A neutral aluminum-on-ruthenium antisite defect (14-fold site) in Ru$_3$PtAl$_4$ in R$\bar{3}$m (periodic cell with 32 atoms) was studied in DFT-HSE06, where its N(E) within ~0.4 eV of E$_F$ equals 0.158 states/eV per atom.

Within DFT-HSE06, tungsten incorporated on the aluminum sublattice in B2 RuAl in Pm$\bar{3}$m (1 in every 16 substituted) is found to have a N(E) within ~0.4 eV of E$_F$ of 0.518 states/eV per atom.

Sc$_3$MnS$_6$ in R3 was studied in DFT-HSE06, where its N(E) within ~0.4 eV of E$_F$ equals 0.242 states/eV per atom, its spin polarization near E$_F$ equals 98.56 % and its largest single-site spin moment (m$_{max}$) equals 4.209 μ_B.

Within DFT-r2SCAN, iron incorporated on the osmium sublattice in NdOs$_4$P$_{12}$ in Im$\bar{3}$ (1 in every 8 substituted) is found to have a N(E) within ~0.4 eV of E$_F$ of 0.443 states/eV per atom, a spin polarization near E$_F$ of 3.08 %, a net spin magnetization integrated over the cell of 6.274 μ_B and a largest single-site spin moment (m$_{max}$) of 3.145 μ_B.

Within DFT-r2SCAN, ordered Ag$_4$In$_{0.5}$Ga$_{0.5}$SnSb$_2$ in Fmm2 is found to have a N(E) within ~0.4 eV of E$_F$ of 0.313 states/eV per atom.

A neutral S-on-Sn antisite (next to 2 Se and 4 Te) in Sn2SSeTe2 in C2/m (36-atom cell) was studied in SOGGA, where its N(E) within ~0.4 eV of E$_F$ equals 0.295 states/eV per atom.

A neutral niobium-on-molybdenum antisite defect (site 1 of 6) in TiNbMo$_{14}$ in Cmmm (periodic cell with 32 atoms) was studied in DFT-r2SCAN, where its N(E) within ~0.4 eV of E$_F$ equals 0.521 states/eV per atom.

Mercury incorporated on the gallium sublattice in Fe$_5$Ga$_2$Si in I4/mmm (doped with 25% mercury) was studied in PBEsol+SOC, where its N(E) within ~0.4 eV of E$_F$ equals 1.073 states/eV per atom, its net spin magnetization integrated over the cell equals 15.44 μ_B, its largest single-site spin moment (m$_{max}$) equals 2.407 μ_B and its largest single-atom μ$_{orb}$ (magnitude) equals 0.050 μ_B.

Nickel incorporated on the aluminum sublattice in TaIr$_3$Al$_2$ in P4/mmm (1 in every 8 substituted) was studied in HISS, where its N(E) within ~0.4 eV of E$_F$ equals 0.266 states/eV per atom, its spin polarization near E$_F$ equals -6.97 % and its largest single-site spin moment (m$_{max}$) equals 1.364 μ_B.

Ni$_3$InSn$_2$ in P6/mmm was studied in optB86b-vdW, where its N(E) within ~0.4 eV of E$_F$ equals 0.439 states/eV per atom.

A neutral vacancy on the scandium sublattice (14-fold site) in Sc$_3$Se in P1 (periodic cell with 32 atoms) was studied in DFT-PBEsol (remark: doubtful: it relaxed to a cell whose proportions differ from the given one's by over 8%), where its N(E) within ~0.4 eV of E$_F$ equals 1.198 states/eV per atom.

Within r²SCAN-L, La$_2$Cu$_3$CdSn$_4$ in P$\bar{4}$m2 (remark: doubtful) is found to have a N(E) within ~0.4 eV of E$_F$ of 0.310 states/eV per atom.

A neutral vacancy on the nitrogen sublattice (next to 5 Hf and 1 Zr) in ordered Hf$_{1.5}$Zr$_{0.5}$N in C2/m (periodic cell with 36 atoms) was studied in DFT-r2SCAN, where its N(E) within ~0.4 eV of E$_F$ equals 0.598 states/eV per atom.

Within SG4, a neutral zirconium-on-molybdenum antisite defect in Ti$_2$Zr$_2$MoC$_5$ in R3m (periodic cell with 40 atoms) is found to have a N(E) within ~0.4 eV of E$_F$ of 0.251 states/eV per atom.

Gold incorporated on the nickel sublattice in CoNi$_2$Cu$_3$Al$_6$ in Cmmm (1 in every 4 substituted) was studied in HSE12s, where its N(E) within ~0.4 eV of E$_F$ equals 0.160 states/eV per atom and its spin polarization near E$_F$ equals -16.04 %.

Within DFT-PBEsol, Y4PtAl3 in Pmm2 is found to have a N(E) within ~0.4 eV of E$_F$ of 0.854 states/eV per atom.

A neutral vacancy on the silicon sublattice (site 6 of 8) in Si$_2$CGe in Cm (periodic cell with 48 atoms) was studied in r²SCAN+D3(BJ)+SOC, where its N(E) within ~0.4 eV of E$_F$ equals 0.199 states/eV per atom.

Within vdW-DF-cx, a neutral titanium-on-tungsten antisite defect in HfTiWGe$_6$ in P2 (periodic cell with 36 atoms) is found to have a N(E) within ~0.4 eV of E$_F$ of 0.331 states/eV per atom.

Palladium incorporated on the platinum sublattice (site 3 of 4) in Fe$_2$Pt$_9$Au in P4/mmm (1 in every 36 substituted) was studied in DFT-r2SCAN, where its N(E) within ~0.4 eV of E$_F$ equals 0.730 states/eV per atom, its spin polarization near E$_F$ equals -11.80 %, its net spin magnetization integrated over the cell equals 40.03 μ_B and its largest single-site spin moment (m$_{max}$) equals 3.582 μ_B.

Ga substituting for Si (site 3 of 3) in Si4GeSn3 in Pmm2 (1 in 16) was studied in DFT-r2SCAN, where its N(E) within ~0.4 eV of E$_F$ equals 0.162 states/eV per atom.

Within r²SCAN+SOC, titanium incorporated on the zirconium sublattice (site 1 of 3) in Zr$_5$Ga$_2$C$_3$ in C2/m (1 in every 15 substituted) is found to have a N(E) within ~0.4 eV of E$_F$ of 0.300 states/eV per atom.

Ca$_3$Ag$_2$Zn$_7$ in R$\bar{3}$m was studied in DFT-HSE06, where its N(E) within ~0.4 eV of E$_F$ equals 0.391 states/eV per atom.

Within DFT-HSE06, Ge substituting for C (next to 6 Zr) in HfZr3Al2C2 in P3m1 (1 in 8) is found to have a N(E) within ~0.4 eV of E$_F$ of 0.294 states/eV per atom.

Gold incorporated on the magnesium sublattice (site 4 of 5) in ordered Mg$_3$In$_{0.75}$Ga$_{0.25}$ in P4/mmm (1 in every 48 substituted) was studied in DFT-PBEsol, where its N(E) within ~0.4 eV of E$_F$ equals 0.382 states/eV per atom.